Computed values

Compound, Space group, Method, Result, experimental value
La3Pd2Au, R-3c, DFT-r2SCAN, states at the Fermi level 0.88 per eV per atom, -
PbS2O3, Pbca, r2SCAN+rVV10, shear modulus 20.1 GPa; Young's modulus 52.1 GPa; Poisson ratio 0.30; density 5.39 g/cm³; hydrostatic bulk modulus 42.7 GPa; universal anisotropy index 1.1, density = 5.18 g/cm³